We ran DFT-r2SCAN on SrCa2PdN [P4/mmm] and found that its reflectance (450 nm) is 38 %, its reflectance (550 nm) is 37 %, its reflectance (633 nm) is 36 % and its reflectance (650 nm) is 35 %.
When Sc6Si2AsSe3 [C2/m] is calculated with DFT-r2SCAN, the reflectance (450 nm) is 36 %, the reflectance (550 nm) is 39 %, the reflectance (633 nm) is 44 % and the reflectance (650 nm) is 44 %.
We ran DFT-r2SCAN on V4Mn3Ga [Pmmm] and found that its reflectance (450 nm) is 50 %, its reflectance (550 nm) is 48 %, its reflectance (633 nm) is 49 % and its reflectance (650 nm) is 49 %.
We ran DFT-r2SCAN on Ba2InGa4Ge3 [P-4m2] and found that its reflectance (450 nm) is 61 %, its reflectance (550 nm) is 58 %, its reflectance (633 nm) is 56 % and its reflectance (650 nm) is 57 %.
When SrCa2Mg [P4/mmm] is calculated with DFT-r2SCAN, the reflectance (450 nm) is 54 %, the reflectance (550 nm) is 71 %, the reflectance (633 nm) is 76 % and the reflectance (650 nm) is 75 %.
We ran DFT-r2SCAN on LaMgPdGe2 [I-4m2] and found that its reflectance (450 nm) is 48 %, its reflectance (550 nm) is 47 %, its reflectance (633 nm) is 45 % and its reflectance (650 nm) is 45 %.
When ordered SrGa0.5Al1.5 [Pmm2] is calculated with DFT-r2SCAN, the reflectance (450 nm) is 44 %, the reflectance (550 nm) is 30 %, the reflectance (633 nm) is 49 % and the reflectance (650 nm) is 51 %.
We ran r2SCAN+rVV10 on La4AuAsS2 [P2/m] and found that its reflectance (450 nm) is 22 %, its reflectance (550 nm) is 19 %, its reflectance (633 nm) is 27 % and its reflectance (650 nm) is 34 %.
When La2Au3InGe4 [P-4m2] is calculated with DFT-r2SCAN, the reflectance (450 nm) is 56 %, the reflectance (550 nm) is 56 %, the reflectance (633 nm) is 56 % and the reflectance (650 nm) is 56 %.
When Zr6PdZn [Pm-3] is calculated with DFT-r2SCAN, the reflectance (450 nm) is 61 %, the reflectance (550 nm) is 67 %, the reflectance (633 nm) is 71 % and the reflectance (650 nm) is 71 %.
We ran DFT-r2SCAN on WFeRu2 [P4/mmm] and found that its reflectance (450 nm) is 63 %, its reflectance (550 nm) is 65 %, its reflectance (633 nm) is 65 % and its reflectance (650 nm) is 65 %.
We ran DFT-r2SCAN on Y3C2Bi [P63/mmc] and found that its reflectance (450 nm) is 38 %, its reflectance (550 nm) is 41 %, its reflectance (633 nm) is 36 % and its reflectance (650 nm) is 36 %.
When Y2HfCo [Pnma] is calculated with DFT-r2SCAN, the reflectance (450 nm) is 52 %, the reflectance (550 nm) is 52 %, the reflectance (633 nm) is 54 % and the reflectance (650 nm) is 54 %.
When Ca3Cu4Ge4 [Immm] is calculated with DFT-r2SCAN, the reflectance (450 nm) is 42 %, the reflectance (550 nm) is 35 %, the reflectance (633 nm) is 37 % and the reflectance (650 nm) is 37 %.
We ran r2SCAN+U on Ra2YCr3O8 [P4/mmm] and found that its reflectance (450 nm) is 19 %, its reflectance (550 nm) is 19 %, its reflectance (633 nm) is 17 % and its reflectance (650 nm) is 17 %.
We ran DFT-r2SCAN on SrMg5Ni2 [Immm] and found that its reflectance (450 nm) is 71 %, its reflectance (550 nm) is 67 %, its reflectance (633 nm) is 62 % and its reflectance (650 nm) is 61 %.
We ran DFT-r2SCAN on Ag8In [I4/mmm] and found that its reflectance (450 nm) is 68 %, its reflectance (550 nm) is 90 %, its reflectance (633 nm) is 93 % and its reflectance (650 nm) is 94 %.
We ran DFT-r2SCAN on Y3PdO [Cmcm] and found that its reflectance (450 nm) is 34 %, its reflectance (550 nm) is 53 %, its reflectance (633 nm) is 57 % and its reflectance (650 nm) is 56 %.
We ran DFT-r2SCAN on Ta4C2SbAs [P-6m2] and found that its reflectance (450 nm) is 47 %, its reflectance (550 nm) is 55 %, its reflectance (633 nm) is 60 % and its reflectance (650 nm) is 60 %.
We ran DFT-r2SCAN on ZrNbGe [P4/nmm] and found that its reflectance (450 nm) is 53 %, its reflectance (550 nm) is 50 %, its reflectance (633 nm) is 50 % and its reflectance (650 nm) is 51 %.
When NiPdCuAl [F-43m] is calculated with DFT-r2SCAN, the reflectance (450 nm) is 52 %, the reflectance (550 nm) is 58 %, the reflectance (633 nm) is 55 % and the reflectance (650 nm) is 56 %.
When Ag5Te3 [I4/mcm] is calculated with r2SCAN+rVV10, the reflectance (450 nm) is 43 %, the reflectance (550 nm) is 43 %, the reflectance (633 nm) is 41 % and the reflectance (650 nm) is 41 %.
We ran DFT-r2SCAN on Ba4PtSi3 [Pmm2] and found that its reflectance (450 nm) is 41 %, its reflectance (550 nm) is 40 %, its reflectance (633 nm) is 40 % and its reflectance (650 nm) is 40 %.
When V2Fe3Ge [P63/mmc] is calculated with DFT-r2SCAN, the reflectance (450 nm) is 52 %, the reflectance (550 nm) is 54 %, the reflectance (633 nm) is 54 % and the reflectance (650 nm) is 55 %.